- surface reaction CH3CH2I_ads → CH2CH2I_ads + H_ads on Mo(110) with 2.7 × 10¹⁴ cm⁻² of preadsorbed CH2CHCH2, 1.12 nm² cell: RPBE//rev-vdW-DF2 (remark: the barrier may be too high, as the path starts above the reactants' lowest state; the saddle is mainly another motion than the bond's breaking; further bonds break past the saddle) barrier height from the adsorbed reactant to the transition state 0.58 eV, Ea of the reverse step, with the products adsorbed apart as the reference 0.38 eV
- dissociation of adsorbed Si2H6 into 2 adsorbed SiH3 on Ru(0001) at a Si precoverage of 11.8 nm⁻², 1.02 nm² cell: RPBE//rev-vdW-DF2 (remark: the layer has a lower arrangement that the search missed; a lower path, on which other bonds change too, may exist; the reactant is unbound in this method, so this means little) barrier height from the adsorbed reactant to the transition state 0.93 eV